{"formula": "monoclinic MgZr₂Au₆ intermetallic", "sg": "C2/m", "xc": "r2SCAN", "imaginary part of the interband dielectric function at 3 eV": 14, "imaginary part of the interband dielectric function at 5 eV": 11}
{"formula": "orthorhombic francium magnesium gallium fluoride (FrMgGaF₆)", "sg": "Imma", "xc": "r2SCAN shifted to the HSE06 gap", "long-wavelength refractive index": 1.48, "electronic dielectric constant": 2.18, "real refractive index (589 nm)": 1.49, "Δn (long-wavelength limit)": 0.002, "double refraction for 589 nm light": 0.002, "Abbe's number": 98}
{"formula": "C6H6N2O", "sg": "P21/c", "xc": "r2SCAN+rVV10", "H–N nearest-neighbor distance [angstrom]": 1.02, "C–H nearest-neighbor distance [angstrom]": 1.08, "C–O nearest-neighbor distance [angstrom]": 1.24, "C–N nearest-neighbor distance [angstrom]": 1.34, "NN C–C separation [angstrom]": 1.38}
{"formula": "tetragonal cobalt aluminum silicide (Co₂AlSi)", "sg": "P4/mmm", "xc": "r2SCAN", "Vzz(Co) [×10²¹ V/m²]": -1.50, "Co quadrupolar asymmetry parameter ηQ": 0.10, "modulus of the cobalt nuclear quadrupole coupling e²Qq/h [MHz]": 15.3, "highest zero-field quadrupole resonance frequency of the Co nuclei [MHz]": 3.27, "Vzz(Al) [×10²¹ V/m²]": -1.12, "Al quadrupolar asymmetry parameter ηQ": 0.00}
{"formula": "Au7Zn3Ga", "sg": "C2/m", "xc": "r2SCAN", "DOS at the Fermi level [per eV per atom]": 0.26}
{"formula": "monoclinic cesium rubidium cerium fluoride (Cs₂RbCeF₆)", "sg": "P2₁/c", "xc": "HSE06", "largest magnitude of the magnetisation integrated over one Ce-centred atomic sphere [μ_B]": 0.93}
{"formula": "tetragonal Ba₂AgCuS₂F₂", "sg": "P4̄m2", "xc": "r2SCAN", "band-gap shift per unit pressure [meV/GPa]": 62.6, "theoretical volumetric deformation potential of the energy gap [eV]": -3.85, "theoretical aV (lowest direct gap) [eV]": -3.85, "bulk modulus [GPa]": 61.5}
{"formula": "orthorhombic thulium iron germanide (Tm₃Fe₄Ge₄)", "sg": "Immm", "xc": "r2SCAN", "n(Ge 4p) per atom summed over filled states": 3.2, "EF-referenced center of mass of the occupied Ge 4p partial DOS [eV]": -3.17}
{"formula": "C8H16BrCoN4O5", "sg": "P21/m", "xc": "r2SCAN+rVV10", "n(C 2p) per atom summed over filled states": 2.8, "VBM-referenced center of mass of the occupied C 2p partial DOS [eV]": -5.58, "n(O 2p) per atom summed over filled states": 4.6, "VBM-referenced center of mass of the occupied O 2p partial DOS [eV]": -5.02, "n(Br 4p) per atom summed over filled states": 5.5, "VBM-referenced center of mass of the occupied Br 4p partial DOS [eV]": -1.71}
{"formula": "Sc6As2P3Se", "sg": "C2/m", "xc": "r2SCAN", "formation energy per atom [eV atom⁻¹]": -1.7}
{"formula": "C16H16CdN6O8", "sg": "P-1", "xc": "r2SCAN+rVV10", "average net Bader charge per Cd atom [e]": 1.40, "average net Bader charge per C atom [e]": 0.40, "average net Bader charge per O atom [e]": -0.75, "average net Bader charge per N atom [e]": -0.58, "average net Bader charge per H atom [e]": 0.10}
{"formula": "monoclinic Zr₆Ir₅Pd intermetallic", "sg": "P2/m", "case": "Mössbauer hyperfine parameters of 193Ir", "xc": "r2SCAN", "average isomer shift relative to Ir metal [mm/s]": 1.63}
{"formula": "tetragonal barium cerium niobium oxide (Ba₂CeNbO₆)", "sg": "I4/m", "xc": "r2SCAN+U shifted to the HSE06 gap", "long-wavelength refractive index": 2.03, "electronic dielectric constant": 4.13, "real refractive index (589 nm)": 2.09, "Δn (long-wavelength limit)": 0.017, "double refraction for 589 nm light": 0.003, "E_onset (direct absorption, α = 1/μm) [eV]": 4.40}
{"formula": "orthorhombic Ca₅In₂ intermetallic", "sg": "Ibam", "xc": "r2SCAN", "CIELAB lightness": 81, "CIELAB a*": -1, "color parameter b*": 0.00, "metric chroma C*ab": 1}
{"formula": "SrLa2Ag2Al7", "sg": "R-3m", "xc": "r2SCAN", "shear modulus [GPa]": 48.4, "elastic modulus (E) [GPa]": 119, "Poisson ratio": 0.23, "calculated density [g/cm3]": 4.99, "bulk modulus [GPa]": 72.1, "universal anisotropy index A^U": 0.08}
{"formula": "ThPa4O10", "sg": "R-3m", "xc": "r2SCAN", "formation energy per atom [eV atom⁻¹]": -3.9}
{"formula": "tetragonal barium praseodymium copper oxide (BaPr₂CuO₅)", "sg": "P4/mbm", "xc": "r2SCAN shifted to the HSE06 gap", "long-wavelength refractive index": 2.09, "electronic dielectric constant": 4.37, "real refractive index (589 nm)": 2.15, "Δn (long-wavelength limit)": 0.015, "double refraction for 589 nm light": 0.028, "Abbe's number": 27}
{"formula": "monoclinic Ba₆SbSe₂I₃", "sg": "C2/m", "xc": "HSE06", "theoretical Eg [eV]": 0.0}
{"formula": "Co3InSn5", "sg": "P6/mmm", "xc": "r2SCAN", "cobalt 3d density of states at the Fermi energy per eV per cobalt atom": 0.85, "indium 5s density of states at the Fermi energy per eV per indium atom": 0.065, "indium 5p density of states at the Fermi energy per eV per indium atom": 0.68, "tin 5s density of states at the Fermi energy per eV per tin atom": 0.10, "tin 5p density of states at the Fermi energy per eV per tin atom": 0.32}
{"formula": "monoclinic rubidium erbium actinium selenide (Rb₃ErAc₂Se₆)", "sg": "C2/m", "xc": "r2SCAN+rVV10", "Er–Se nearest-neighbor distance [angstrom]": 2.89, "Ac–Se nearest-neighbor distance [angstrom]": 3.11, "Rb–Se nearest-neighbor distance [angstrom]": 3.41}
{"formula": "trigonal CaI₂·6H₂O", "sg": "P321", "xc": "r2SCAN+rVV10", "formation energy per atom [eV atom⁻¹]": -1.2}
{"formula": "tetragonal Ti₃IrPd₂ intermetallic", "sg": "P4/mmm", "xc": "r2SCAN", "Bader volume averaged over Ti sites [Å³]": 10.2, "Bader volume averaged over Ir sites [Å³]": 20.8, "Bader volume averaged over Pd sites [Å³]": 20.3}
{"formula": "tetragonal Zr₂As₃Se", "sg": "P4mm", "xc": "r2SCAN", "EF-referenced center of mass of the occupied Se 4p partial DOS [eV]": -4.35}
{"formula": "orthorhombic calcium indium oxide (Ca₃In₂O₆)", "sg": "Pmc2₁", "xc": "HSE06", "theoretical Eg [eV]": 3.8}
{"formula": "rhombohedral CaSc₂Co₉ intermetallic", "sg": "R3̄m", "xc": "r2SCAN", "theoretical Eg [eV]": 0.0}
{"formula": "orthorhombic gadolinium rhenium oxide (Gd₃ReO₇)", "sg": "Cmcm", "case": "Mössbauer hyperfine parameters of 155Gd", "xc": "r2SCAN", "⟨δ⟩ relative to the SmPd₃ source [mm/s]": 0.56}
{"formula": "rhombohedral aluminum chromium vanadium oxide (AlCr₂VO₆)", "sg": "R3", "xc": "r2SCAN+U", "energy above the convex hull [meV/atom]": 17, "calculated density [g/cm3]": 4.84}
{"formula": "rhombohedral europium vanadium fluoride (EuVF₆)", "sg": "R3̄", "xc": "r2SCAN+U", "formation energy per atom [eV atom⁻¹]": -3.6}
{"formula": "monoclinic Tl₃UGe₂Te₆", "sg": "C2/m", "xc": "r2SCAN+rVV10", "magnitude of the U spin magnetic moment with spin-orbit coupling [μ_B]": 1.59}
{"formula": "orthorhombic ZrTaIr₂ intermetallic", "sg": "Pmma", "xc": "r2SCAN", "density of states at the Fermi level with spin-orbit coupling [per eV per atom]": 0.62, "SOC-corrected cohesive energy [eV atom⁻¹]": 7.21}
{"formula": "tetragonal rhodium zinc germanide (Rh₅Zn₄Ge)", "sg": "P4/mmm", "xc": "r2SCAN", "unscreened Drude ħω_p [eV]": 5.21, "lowest bare plasma energy over all polarisations [eV]": 3.83, "lowest plasmon energy [eV]": 19.30, "−ε1/ε2 at 633 nm": 0.11, "opaque-surface solar absorptance α_sol [%]": 40, "luminous transmittance T_lum for a 10 nm thin film [%]": 29}
{"formula": "rhombohedral yttrium gallium oxide (YGaO₃)", "sg": "R3̄c", "xc": "r2SCAN", "mh (∥ ab) [m_e]": 3.8, "mh* (∥ c) [m_e]": 1.2}